Relaxed structures from a DFT study of these cases:
- an N dangling bond (backed by three Ga) with Se in place of the N near the interface of SiO2 on the polar faces of GaN
- an N dangling bond (backed by three Ga) near the interface of SiO2 on the polar faces of GaN

They can include metastable forms and reference structures, such as a clean host or a free molecule. Learned potentials proposed many of the starting structures, and made any amorphous part.

A periodic cell (Ga79H5N74O73SeSi33, charge +1, net moment 1 μB), relaxed in r2SCAN:
265
Lattice="11.4786 0 0 -0.4415 11.4701 0 0.483 -0.349 25.1699" pbc="T T T"
Se 7.192 1.938 0.273
N 2.287 8.85 0.426
N 8.468 7.193 0.501
N 4.562 11.07 0.582
N 9.418 4.216 0.681
N 6.232 4.964 0.737
N 3.215 5.757 0.72
N 0.121 6.507 0.701
N 5.411 8.037 0.668
N 1.915 0.46 0.836
N 0.996 3.483 0.843
N 10.71 9.57 0.819
N 7.732 10.324 0.823
N 10.388 1.176 0.884
N 4.043 2.749 0.946
Ga 4.037 9.324 1.222
Ga 3.728 0.887 1.349
Ga 8.022 5.438 1.273
Ga 1.869 7.082 1.269
Ga 10.254 7.746 1.256
Ga 7.211 8.518 1.321
Ga 1.027 10.096 1.317
Ga 2.723 4.034 1.447
Ga 11.146 4.781 1.365
Ga 4.976 6.263 1.384
Ga 6.267 11.42 1.432
Ga 0.621 1.705 1.504
Ga 9.176 2.482 1.47
Ga 5.741 3.331 1.544
Ga 9.461 10.894 1.486
N 1.893 7.054 3.248
N 10.248 7.781 3.241
N 4.086 9.319 3.217
N 6.746 0.112 3.344
N 3.683 0.897 3.323
N 11.146 4.732 3.317
N 8.059 5.498 3.253
N 4.981 6.269 3.317
N 7.188 8.537 3.271
N 1.02 10.077 3.276
N 0.59 1.684 3.419
N 8.961 2.441 3.375
N 5.857 3.205 3.425
N 2.761 3.989 3.372
N 9.415 10.85 3.405
Ga 0.118 6.533 3.917
Ga 8.508 7.267 3.944
Ga 5.411 8.059 3.937
Ga 2.341 8.82 3.941
Ga 1.914 0.377 3.975
Ga 10.303 1.16 4.037
Ga 7.186 1.905 3.985
Ga 4.066 2.681 4.016
Ga 0.996 3.482 4.01
Ga 9.378 4.259 3.977
Ga 6.316 5.019 3.994
Ga 3.21 5.782 3.962
Ga 10.743 9.543 3.95
Ga 7.646 10.307 3.985
Ga 4.527 11.077 3.978
N 1.895 0.381 5.92
N 7.173 1.915 5.918
N 0.996 3.462 5.933
N 9.37 4.243 5.913
N 6.303 5.002 5.928
N 3.227 5.764 5.9
N 0.125 6.522 5.88
N 8.503 7.276 5.9
N 5.425 8.052 5.899
N 2.349 8.829 5.895
N 10.747 9.558 5.898
N 7.636 10.322 5.926
N 4.543 11.089 5.926
N 10.286 1.162 5.969
N 4.076 2.693 5.953
Ga 8.936 2.449 6.543
Ga 11.148 4.732 6.544
Ga 1.905 7.04 6.517
Ga 10.269 7.791 6.546
Ga 6.755 0.13 6.573
Ga 3.649 0.891 6.571
Ga 0.597 1.672 6.579
Ga 5.859 3.213 6.561
Ga 2.748 3.996 6.569
Ga 8.053 5.509 6.603
Ga 4.981 6.273 6.585
Ga 7.187 8.545 6.583
Ga 4.11 9.309 6.587
Ga 1.014 10.08 6.588
Ga 9.416 10.816 6.558
N 1.93 7.041 8.438
N 6.764 0.134 8.523
N 3.643 0.896 8.513
N 0.607 1.663 8.527
N 8.919 2.447 8.463
N 5.846 3.221 8.501
N 2.718 4.005 8.503
N 11.141 4.709 8.479
N 4.989 6.268 8.54
N 10.263 7.793 8.493
N 7.197 8.552 8.54
N 9.435 10.805 8.499
N 8.033 5.503 8.558
N 4.128 9.31 8.551
N 1.016 10.087 8.558
Ga 10.268 1.168 9.027
Ga 0.159 6.516 9.011
Ga 7.164 1.942 9.143
Ga 4.051 2.723 9.075
Ga 9.372 4.213 9.139
Ga 4.546 11.126 9.139
Ga 1.908 0.392 9.245
Ga 0.976 3.453 9.201
Ga 6.264 4.977 9.248
Ga 3.214 5.768 9.189
Ga 8.513 7.279 9.209
Ga 5.46 8.022 9.22
Ga 2.336 8.79 9.156
Ga 10.747 9.537 9.221
Ga 7.674 10.336 9.178
N 10.232 1.179 10.899
N 0.226 6.517 10.871
N 3.988 2.755 10.955
N 7.125 1.95 11.086
N 9.357 4.199 11.073
N 3.226 5.76 11.108
N 2.376 8.793 11.101
N 7.741 10.361 11.121
N 4.536 11.146 11.117
N 0.9 3.424 11.218
N 8.51 7.263 11.18
N 5.486 8.046 11.233
N 1.93 0.402 11.292
N 6.217 4.948 11.254
N 10.79 9.481 11.255
Ga 4.13 9.336 11.501
Ga 11.106 4.838 11.614
Ga 6.802 0.154 11.712
Ga 0.431 1.565 11.723
Ga 8.922 2.411 11.677
Ga 5.72 3.113 11.738
Ga 10.35 7.587 11.684
Ga 9.538 10.902 11.69
Ga 3.751 1.044 11.757
Ga 2.719 3.994 11.803
Ga 8.017 5.443 11.775
Ga 1.894 6.994 11.797
Ga 7.273 8.611 11.896
Ga 1.095 10.03 11.926
Ga 4.916 6.26 11.965
O 10.628 6.041 13.057
O 10.969 0.33 13.19
O 4.883 2.033 13.21
H 2.735 3.931 13.327
H 1.675 6.924 13.304
O 8.936 1.981 13.437
O 6.652 -0.173 13.45
O 8.18 5.301 13.563
O 7.415 8.928 13.687
O 1.467 9.767 13.669
O 4.813 6.364 13.787
Si 9.603 5.574 14.247
Si 9.829 0.924 14.262
Si 7.084 10.347 14.409
O 8.511 11.109 14.748
Si 4.964 2.418 14.816
O 6.064 3.63 14.866
O 3.176 8.076 14.892
Si 2.396 9.492 14.942
O 3.558 10.641 14.948
O 10.14 4.24 14.956
Si 3.942 6.668 15.116
O 3.515 2.906 15.337
O 2.827 5.483 15.318
O 9.63 6.825 15.275
O 10.586 1.675 15.475
O 5.443 1.193 15.745
O 0.985 3.501 15.671
O 6.112 10.23 15.716
Si 10.898 3.204 15.934
Si 2.496 4.02 15.926
O 7.378 5.835 16.03
Si 4.747 11.073 15.971
Si 6.782 4.308 16.158
O 1.551 9.561 16.305
Si 8.525 6.941 16.436
O 4.796 6.787 16.529
O 7.907 3.286 16.7
O 8.189 8.519 16.652
O 10.506 9.864 16.847
O 5.624 4.439 17.292
O 10.357 3.356 17.471
O 2.618 4.109 17.514
Si 0.498 9.582 17.501
Si 9.026 9.646 17.48
O 4.234 10.791 17.48
O 8.115 10.97 17.674
Si 5.276 5.933 17.845
O 9.124 6.47 17.865
Si 8.825 3.2 18.043
O 0.53 8.156 18.293
O 0.91 10.778 18.534
O 6.606 6.428 18.68
O 8.583 1.816 18.825
Si 2.753 4.869 18.912
O 4.067 5.823 18.907
Si 4.88 -0.178 19.003
Si 8.012 0.316 18.982
O 9.381 9.19 19.005
O 6.42 0.282 19.134
O 8.357 4.358 19.088
Si 8.138 5.966 19.052
O 1.466 5.802 19.214
O 3.983 1.154 19.258
Si 0.995 7.301 19.59
O 2.916 3.661 19.956
O 4.034 10.055 20.003
Si 1.188 -0.14 20.053
O 1.619 1.41 20.244
Si 3.103 2.094 20.25
O 2.261 8.059 20.255
O 8.145 11.075 20.332
Si 9.427 10.098 20.352
O 8.596 6.616 20.454
O 10.696 11.088 20.496
O 11.234 7.141 20.645
Si 2.873 9.393 20.932
O 1.697 10.496 21.062
Si 9.77 7.363 21.28
O 9.468 8.947 21.477
O 3.908 2.151 21.655
O 5.4 0.037 22.306
O 3.261 8.963 22.471
Si 4.822 1.456 22.753
O 9.675 6.74 22.806
O 5.771 8.923 23.343
O 9.878 2.248 23.546
O 6.023 2.313 23.468
O 4.917 4.476 23.506
O 11.087 4.612 23.513
O 1.126 7.656 23.476
O 8.396 4.417 23.636
O 2.327 5.038 23.566
O 7.783 -0.318 23.719
O 1.17 1.202 23.711
O 6.981 6.526 23.654
O 4.282 6.909 23.792
O 8.33 8.602 23.818
Si 2.288 8.708 23.761
Ga 5.561 10.639 23.752
O 9.917 10.657 23.824
O 3.75 0.985 23.942
Ga 6.621 4.092 23.948
Ga 0.772 5.92 23.905
Si 8.547 7.016 23.926
O 1.622 10.197 23.872
Si 9.836 3.775 24.016
Ga 10.909 0.89 24.07
Si 3.769 5.389 24.095
Si 5.747 7.544 24.068
Si 2.338 0.269 24.246
Si 8.467 10.13 24.224
H 1.498 3.084 24.989
H 11.148 9.335 24.971
H 4.601 2.435 25.101

A periodic cell (Ga79H5N74O73SeSi33, charge +2), relaxed in r2SCAN:
265
Lattice="11.4786 0 0 -0.4415 11.4701 0 0.483 -0.349 25.1699" pbc="T T T"
Se 7.2 1.947 0.262
N 2.292 8.852 0.428
N 8.472 7.193 0.503
N 4.569 11.075 0.582
N 9.418 4.214 0.684
N 6.234 4.965 0.74
N 3.221 5.756 0.718
N 0.125 6.505 0.702
N 5.415 8.039 0.669
N 1.918 0.46 0.839
N 1 3.483 0.846
N 10.714 9.569 0.822
N 7.735 10.328 0.826
N 10.391 1.178 0.89
N 4.047 2.75 0.949
Ga 4.042 9.327 1.219
Ga 3.731 0.888 1.346
Ga 8.025 5.439 1.273
Ga 1.873 7.083 1.266
Ga 10.258 7.745 1.254
Ga 7.215 8.521 1.319
Ga 1.031 10.095 1.317
Ga 2.727 4.035 1.447
Ga 11.151 4.78 1.363
Ga 4.978 6.266 1.383
Ga 6.274 11.43 1.428
Ga 0.626 1.706 1.504
Ga 9.175 2.479 1.472
Ga 5.748 3.329 1.541
Ga 9.466 10.894 1.486
N 1.897 7.053 3.25
N 10.252 7.78 3.243
N 4.09 9.32 3.218
N 6.75 0.114 3.345
N 3.686 0.897 3.325
N 11.15 4.731 3.319
N 8.062 5.498 3.256
N 4.984 6.269 3.32
N 7.191 8.538 3.273
N 1.024 10.077 3.279
N 0.593 1.684 3.422
N 8.964 2.44 3.381
N 5.861 3.204 3.427
N 2.765 3.989 3.375
N 9.42 10.85 3.408
Ga 0.122 6.533 3.912
Ga 8.512 7.268 3.942
Ga 5.416 8.061 3.934
Ga 2.346 8.82 3.938
Ga 10.747 9.543 3.948
Ga 1.918 0.376 3.972
Ga 10.306 1.158 4.036
Ga 7.189 1.905 3.985
Ga 4.069 2.681 4.012
Ga 0.999 3.482 4.008
Ga 9.382 4.26 3.974
Ga 6.32 5.02 3.99
Ga 3.213 5.783 3.96
Ga 7.649 10.307 3.982
Ga 4.532 11.078 3.974
N 1.899 0.381 5.922
N 7.177 1.914 5.92
N 1 3.462 5.938
N 9.375 4.241 5.916
N 6.306 5.001 5.929
N 3.23 5.764 5.905
N 0.129 6.521 5.883
N 8.507 7.274 5.902
N 5.428 8.05 5.901
N 2.352 8.828 5.899
N 10.75 9.557 5.9
N 7.639 10.321 5.927
N 4.548 11.089 5.927
N 10.29 1.161 5.972
N 4.08 2.692 5.955
Ga 8.94 2.446 6.541
Ga 11.153 4.731 6.54
Ga 1.907 7.04 6.512
Ga 10.272 7.791 6.542
Ga 6.759 0.128 6.571
Ga 3.654 0.89 6.567
Ga 0.6 1.67 6.577
Ga 5.864 3.212 6.558
Ga 2.754 3.994 6.564
Ga 8.057 5.508 6.599
Ga 4.985 6.273 6.58
Ga 7.191 8.545 6.58
Ga 4.114 9.309 6.583
Ga 1.017 10.081 6.584
Ga 9.418 10.815 6.556
N 1.932 7.04 8.445
N 6.769 0.131 8.523
N 3.647 0.894 8.514
N 0.61 1.661 8.529
N 8.923 2.445 8.464
N 5.85 3.218 8.501
N 2.722 4.002 8.509
N 11.145 4.708 8.485
N 4.992 6.264 8.546
N 10.266 7.792 8.495
N 7.201 8.549 8.54
N 9.438 10.803 8.499
N 8.037 5.5 8.558
N 4.132 9.309 8.552
N 1.02 10.087 8.56
Ga 10.271 1.165 9.027
Ga 0.158 6.517 9.002
Ga 7.169 1.937 9.141
Ga 4.059 2.716 9.069
Ga 9.374 4.209 9.138
Ga 2.342 8.796 9.149
Ga 4.552 11.124 9.138
Ga 1.912 0.391 9.246
Ga 0.978 3.447 9.199
Ga 6.27 4.972 9.246
Ga 3.217 5.765 9.175
Ga 8.515 7.277 9.207
Ga 5.466 8.023 9.219
Ga 10.75 9.537 9.219
Ga 7.678 10.334 9.177
N 10.236 1.177 10.899
N 0.231 6.516 10.873
N 3.993 2.751 10.953
N 7.13 1.947 11.085
N 9.365 4.196 11.072
N 3.232 5.755 11.118
N 2.382 8.796 11.101
N 7.745 10.357 11.121
N 4.541 11.144 11.115
N 0.904 3.421 11.229
N 8.515 7.26 11.178
N 5.489 8.043 11.232
N 1.935 0.403 11.295
N 6.223 4.943 11.252
N 10.793 9.479 11.254
Ga 4.14 9.338 11.508
Ga 11.108 4.835 11.622
Ga 6.806 0.152 11.716
Ga 0.43 1.555 11.737
Ga 8.925 2.407 11.68
Ga 5.729 3.108 11.741
Ga 10.348 7.592 11.689
Ga 9.537 10.901 11.693
Ga 3.757 1.038 11.762
Ga 2.726 3.982 11.782
Ga 8.022 5.441 11.774
Ga 1.9 7.005 11.756
Ga 7.277 8.608 11.898
Ga 1.092 10.035 11.928
Ga 4.937 6.261 11.966
O 10.647 6.046 13.061
O 10.974 0.331 13.189
O 4.889 2.022 13.201
H 2.75 3.927 13.317
H 1.691 6.917 13.284
O 8.931 1.968 13.435
O 6.204 11.272 13.447
O 8.197 5.292 13.556
O 7.411 8.91 13.688
O 1.453 9.752 13.666
O 4.828 6.353 13.782
Si 9.826 0.915 14.265
Si 9.614 5.569 14.251
Si 7.083 10.33 14.413
O 8.513 11.093 14.734
Si 4.968 2.406 14.811
O 3.149 8.045 14.845
O 6.064 3.621 14.858
O 10.158 4.23 14.941
Si 2.387 9.475 14.937
O 3.562 10.608 14.939
Si 3.934 6.649 15.098
O 3.51 2.896 15.311
O 2.81 5.459 15.251
O 9.635 6.817 15.275
O 10.577 1.665 15.478
O 5.433 1.176 15.734
O 0.986 3.474 15.673
O 6.111 10.218 15.717
Si 10.896 3.192 15.937
Si 2.492 4.007 15.909
O 7.371 5.837 16.014
Si 4.742 11.055 15.971
Si 6.782 4.307 16.151
O 1.554 9.535 16.304
Si 8.521 6.938 16.432
O 4.762 6.768 16.52
O 8.19 8.516 16.64
O 7.911 3.29 16.689
O 10.509 9.852 16.84
O 5.621 4.436 17.281
O 10.353 3.356 17.468
O 2.64 4.146 17.486
Si 0.498 9.568 17.501
Si 9.029 9.639 17.475
O 4.221 10.779 17.475
O 8.122 10.966 17.663
Si 5.271 5.926 17.843
O 9.119 6.462 17.858
Si 8.82 3.198 18.04
O 0.529 8.145 18.293
O 0.913 10.767 18.528
O 6.603 6.429 18.664
O 8.576 1.812 18.814
Si 2.754 4.872 18.907
O 4.071 5.822 18.915
Si 4.878 -0.19 19
Si 8.012 0.309 18.971
Si 8.133 5.963 19.048
O 9.379 9.181 18.999
O 6.419 0.268 19.116
O 8.347 4.355 19.082
O 1.465 5.796 19.212
O 3.983 1.143 19.258
Si 0.993 7.294 19.592
O 2.91 3.646 19.927
Si 1.185 -0.15 20.047
O 4.036 10.046 20.004
O 1.613 1.401 20.235
Si 3.095 2.083 20.24
O 2.258 8.05 20.26
Si 9.423 10.091 20.346
O 8.143 11.07 20.322
O 8.59 6.611 20.45
O 10.694 11.077 20.489
O 11.23 7.134 20.644
Si 2.872 9.386 20.931
O 1.696 10.491 21.059
Si 9.765 7.359 21.275
O 9.459 8.941 21.473
O 3.89 2.152 21.652
O 5.421 0.058 22.301
O 3.263 8.968 22.473
Si 4.811 1.462 22.748
O 9.675 6.737 22.805
O 5.771 8.928 23.344
O 9.878 2.246 23.549
O 5.991 2.335 23.481
O 4.929 4.499 23.483
O 11.093 4.607 23.52
O 1.13 7.653 23.478
O 8.401 4.419 23.637
O 2.331 5.032 23.567
O 7.788 -0.316 23.721
O 1.173 1.207 23.718
O 6.983 6.526 23.657
Ga 5.565 10.646 23.747
O 4.284 6.912 23.794
O 8.329 8.602 23.824
Si 2.288 8.71 23.76
O 9.924 10.655 23.831
O 3.752 0.972 23.94
Ga 6.627 4.11 23.946
Ga 0.776 5.918 23.901
Si 8.55 7.016 23.925
O 1.615 10.194 23.877
Si 9.839 3.775 24.018
Ga 10.913 0.889 24.07
Si 3.772 5.392 24.091
Si 5.751 7.548 24.067
Si 2.337 0.265 24.247
Si 8.471 10.13 24.225
H 1.502 3.083 24.992
H 11.153 9.336 24.975
H 4.609 2.433 25.103

A periodic cell (Ga79H5N74O73SeSi33, charge +3, net moment 1 μB), relaxed in r2SCAN:
265
Lattice="11.4786 0 0 -0.4415 11.4701 0 0.483 -0.349 25.1699" pbc="T T T"
Se 7.215 2.043 0.209
N 2.351 8.87 0.396
N 8.553 7.223 0.528
N 4.62 11.123 0.548
N 9.508 4.263 0.71
N 0.209 6.526 0.727
N 5.465 8.077 0.663
N 1.953 0.488 0.838
N 6.335 5.072 0.839
N 3.297 5.782 0.762
N 10.766 9.603 0.823
N 7.77 10.38 0.789
N 10.404 1.22 0.883
N 4.122 2.794 0.93
N 1.068 3.51 0.864
Ga 4.099 9.385 1.193
Ga 3.783 0.936 1.313
Ga 8.141 5.488 1.348
Ga 1.948 7.116 1.278
Ga 10.34 7.778 1.26
Ga 7.276 8.578 1.303
Ga 1.086 10.121 1.311
Ga 6.771 0.054 1.377
Ga 11.224 4.804 1.4
Ga 5.038 6.33 1.445
Ga 0.641 1.737 1.496
Ga 9.152 2.517 1.459
Ga 5.845 3.364 1.537
Ga 2.795 4.05 1.474
Ga 9.499 10.933 1.464
N 4.149 9.37 3.202
N 6.811 0.172 3.314
N 3.741 0.95 3.303
N 8.139 5.544 3.305
N 1.962 7.1 3.261
N 10.319 7.822 3.251
N 7.255 8.584 3.263
N 1.085 10.117 3.276
N 0.644 1.727 3.418
N 9.025 2.493 3.387
N 5.918 3.266 3.434
N 2.825 4.032 3.397
N 11.217 4.777 3.351
N 5.043 6.325 3.362
N 9.474 10.895 3.395
Ga 1.975 0.428 3.948
Ga 0.187 6.579 3.92
Ga 8.575 7.322 3.949
Ga 5.481 8.122 3.93
Ga 2.41 8.867 3.93
Ga 10.8 9.594 3.935
Ga 4.596 11.136 3.938
Ga 10.354 1.208 4.024
Ga 7.25 1.962 3.971
Ga 4.142 2.728 4.003
Ga 1.058 3.516 4.015
Ga 9.45 4.289 3.998
Ga 6.383 5.064 4.004
Ga 3.27 5.829 3.972
Ga 7.702 10.364 3.958
N 1.955 0.435 5.91
N 7.242 1.969 5.92
N 9.435 4.285 5.944
N 6.371 5.053 5.946
N 3.288 5.82 5.92
N 0.191 6.573 5.899
N 8.566 7.324 5.913
N 5.495 8.105 5.898
N 2.413 8.876 5.9
N 10.802 9.609 5.896
N 7.698 10.372 5.914
N 4.61 11.145 5.902
N 10.348 1.21 5.973
N 4.147 2.743 5.951
N 1.057 3.508 5.951
Ga 6.823 0.183 6.545
Ga 3.715 0.942 6.532
Ga 2.82 4.04 6.539
Ga 11.207 4.783 6.538
Ga 1.964 7.092 6.517
Ga 10.329 7.843 6.532
Ga 4.184 9.368 6.546
Ga 1.07 10.135 6.545
Ga 9.471 10.871 6.545
Ga 0.65 1.716 6.569
Ga 9.001 2.489 6.55
Ga 5.931 3.261 6.552
Ga 8.12 5.555 6.606
Ga 5.054 6.328 6.563
Ga 7.255 8.601 6.569
N 6.835 0.186 8.504
N 3.705 0.951 8.486
N 8.99 2.483 8.492
N 5.918 3.271 8.509
N 2.795 4.059 8.485
N 11.193 4.773 8.494
N 5.061 6.321 8.54
N 1.983 7.099 8.48
N 10.317 7.842 8.493
N 7.263 8.6 8.539
N 4.205 9.368 8.521
N 1.069 10.144 8.534
N 9.491 10.863 8.504
N 0.664 1.721 8.552
N 8.098 5.542 8.582
Ga 4.123 2.768 9.043
Ga 0.189 6.572 8.995
Ga 10.325 1.206 9.059
Ga 7.227 1.979 9.142
Ga 1.051 3.536 9.142
Ga 3.303 5.803 9.124
Ga 2.422 8.893 9.072
Ga 4.62 11.188 9.088
Ga 1.981 0.436 9.181
Ga 9.431 4.245 9.154
Ga 6.327 5.026 9.241
Ga 8.569 7.324 9.197
Ga 5.526 8.081 9.193
Ga 10.794 9.591 9.189
Ga 7.728 10.386 9.17
N 4.043 2.811 10.928
N 0.259 6.577 10.915
N 10.331 1.21 10.975
N 4.591 11.221 11.044
N 7.18 1.983 11.099
N 9.419 4.217 11.106
N 3.29 5.822 11.112
N 2.464 8.907 11.07
N 7.783 10.4 11.117
N 0.994 3.538 11.169
N 8.569 7.29 11.18
N 5.537 8.097 11.222
N 10.834 9.513 11.198
N 1.993 0.439 11.313
N 6.245 5.009 11.291
Ga 1.983 7.115 11.37
Ga 0.575 1.704 11.508
Ga 4.244 9.439 11.5
Ga 6.847 0.186 11.733
Ga 3.819 1.088 11.716
Ga 8.975 2.421 11.732
Ga 5.776 3.149 11.711
Ga 11.149 4.874 11.654
Ga 10.373 7.667 11.698
Ga 9.563 10.904 11.731
Ga 2.798 4.035 11.783
Ga 8.069 5.477 11.772
Ga 7.33 8.647 11.878
Ga 1.09 10.072 11.875
Ga 4.969 6.357 11.961
O 10.716 6.037 13.131
O 4.886 1.974 13.166
H 2.857 3.991 13.304
O 10.707 -0.06 13.366
O 8.805 1.796 13.425
O 6.01 10.987 13.354
O 1.376 9.348 13.549
O 8.217 5.299 13.554
O 7.458 8.819 13.689
O 4.504 6.698 13.766
Si 9.644 0.736 14.322
Si 9.633 5.523 14.269
Si 6.932 10.176 14.412
Si 4.904 2.29 14.78
O 5.962 3.536 14.886
O 10.123 4.135 14.918
Si 2.119 9.459 14.94
O 3.422 10.386 14.857
O 8.178 11.094 14.926
Si 3.839 6.498 15.198
O 3.437 2.725 15.31
O 2.775 5.283 15.269
O 9.601 6.715 15.36
O 2.669 7.831 15.396
O 10.454 1.544 15.471
O 5.344 0.993 15.625
O 0.912 3.314 15.671
O 5.885 9.959 15.651
Si 10.804 3.06 15.919
Si 2.417 3.818 15.925
Si 4.598 10.895 15.909
O 7.289 5.705 16.029
Si 6.708 4.181 16.185
H 2.11 7.592 16.16
O 1.224 9.736 16.209
Si 8.429 6.811 16.462
O 4.689 6.634 16.572
O 7.83 3.151 16.687
O 7.988 8.362 16.654
O 10.216 9.8 16.782
O 5.544 4.301 17.318
Si 0.197 9.571 17.449
O 4.026 10.699 17.401
O 10.272 3.241 17.455
O 2.563 4.012 17.493
Si 8.756 9.548 17.462
O 7.776 10.815 17.657
Si 5.196 5.772 17.914
O 9.021 6.363 17.898
Si 8.746 3.062 18.038
O 0.441 8.079 18.077
O 0.588 10.696 18.531
O 6.516 6.281 18.727
O 8.485 1.666 18.786
Si 4.637 -0.165 18.905
Si 7.76 0.232 18.949
Si 2.604 4.789 18.897
O 3.962 5.684 18.942
O 6.161 0.35 19.045
O 9.206 9.136 18.973
O 3.677 1.142 19.06
O 8.273 4.218 19.08
O 1.346 5.79 19.071
Si 8.06 5.826 19.09
Si 0.866 7.289 19.454
O 2.639 3.59 19.956
O 3.812 10.116 19.952
Si 0.895 -0.22 20.054
O 1.312 1.337 20.137
Si 2.793 1.997 20.131
O 2.126 8.062 20.105
Si 9.163 10.029 20.339
O 7.84 10.947 20.291
O 8.525 6.46 20.493
O 11.105 7.192 20.499
O 10.41 11.039 20.518
Si 2.687 9.378 20.868
O 1.451 10.422 21.024
Si 9.679 7.317 21.245
O 9.235 8.864 21.44
O 3.56 1.879 21.537
O 5.393 -0.001 22.244
O 3.174 8.928 22.365
Si 4.621 1.351 22.579
O 9.734 6.756 22.787
O 5.874 2.337 22.956
O 5.689 8.919 23.329
O 9.933 2.309 23.542
O 11.201 4.63 23.512
O 1.162 7.629 23.479
O 7.404 11.067 23.546
O 2.442 4.962 23.602
O 1.169 1.205 23.717
O 5.042 4.286 23.713
O 8.551 4.563 23.671
O 7.032 6.506 23.678
O 4.41 6.784 23.738
Si 2.295 8.716 23.735
Ga 5.647 10.666 23.714
O 9.971 10.642 23.813
O 3.749 0.973 23.918
Ga 0.899 5.895 23.944
O 8.325 8.56 23.862
O 1.643 10.203 23.862
Si 8.649 6.991 23.953
Ga 10.899 0.903 24.07
Si 9.954 3.817 24.053
Ga 6.796 4.526 24.076
Si 5.784 7.565 24.078
Si 3.873 5.31 24.156
Si 8.501 10.121 24.172
Si 2.329 0.274 24.257
H 1.566 3.126 25.009
H 11.196 9.368 24.975
H 4.667 2.512 25.085
